First-principles data

DFT (PBE) gives hexagonal Rh$_{2}$Be$_{17}$ [P$\bar{6}$m2] a mean atomic volume of 9 Å³/atom. r2SCAN+U gives NiMnO(SO4) [C2/c] a mean atomic volume of 12 Å³/atom. r2SCAN meta-GGA predicts that the (0001) surface of Re2Pd [P-3m1] has a surface energy σ of 1.5 J/m^2. r2SCAN meta-GGA gives monoclinic Rb$_{2}$CaSi$_{4}$ [P2$_{1}$/m] a mass density of 2.56 g cm⁻³, an energy relative to competing phases of 29 meV/atom and an energy of cohesion of 3.41 eV/atom.